We ran r2SCAN+rVV10 on a single Cu adatom on Rh(100) (remark: this method missed its lab check on barriers; the program warned about an electronic state) and found that its ΔE_hop, easy direction is 0.656 eV. We ran r2SCAN+rVV10 on a single Cu adatom on Cu(100) under 1.5% of biaxial tension (remark: not checked against measurements) and found that its ΔE_hop, easy direction is 0.658 eV and its activation energy for adatom exchange with a surface atom is 0.759 eV. We ran RPBE on a single Cu adatom on a single pseudomorphic layer of Ru on Ta(110) (remark: not checked against measurements; the clean slab's structure differs between functionals; the added element's arrangement is assumed) and found that its ΔE_hop, easy direction is 0.565 eV. When a manganese adatom on molybdenum (110) is calculated with RPBE (remark: the same calculation in r2SCAN+rVV10 missed its lab check on barriers), the ΔE_hop, easy direction is 0.256 eV. When the Mo adatom on pseudomorphic 2 ML Rh/Ru(0001) is calculated with PBEsol (remark: not checked against measurements; the added element's arrangement is assumed), the ΔE_hop, easy direction is 0.540 eV. We ran RPBE on a single tungsten adatom on a pseudomorphic gold monolayer on tungsten (110) (remark: not checked against measurements; the adatom is metastable, as it's lower once it enters or rearranges the surface; functionals disagree on its spin; the added element's arrangement is assumed) and found that its ΔE_hop, easy direction is 0.476 eV and its activation energy for adatom exchange with a surface atom is 0.135 eV. When a single Co adatom on Co(0001) with 25% of the surface-layer atoms replaced by Mg is calculated with RPBE (remark: not checked against measurements; the added element's arrangement is assumed), the ΔE_hop, easy direction is 1.048 eV and the activation energy for adatom exchange with a surface atom is 1.383 eV. We ran RPBE on a single Ir adatom on Ir(111) with 25% of the surface-layer atoms replaced by Al (remark: not checked against measurements; the added element's arrangement is assumed) and found that its ΔE_hop, easy direction is 0.379 eV. When a single N adatom on the adsorbate-free Ti-terminated TiN(111) face is calculated with r2SCAN+rVV10 (remark: this method missed its lab check on barriers; the program warned about an electronic state; the slab's magnetism may be an artefact), the ΔE_hop, easy direction is 0.835 eV. When an isolated Pb atom on a single MoS₂ layer is calculated with r2SCAN+rVV10 (remark: this method missed its lab check on barriers), the ΔE_hop, easy direction is 0.160 eV. When a single Ru adatom on bare α-Al2O3(0001) is calculated with HSE06//r2SCAN+rVV10 (remark: the same calculation in r2SCAN+rVV10 missed its lab check on barriers; assumes that the spin changes freely along the path; functionals disagree on its spin), the ΔE_hop, easy direction is 0.270 eV.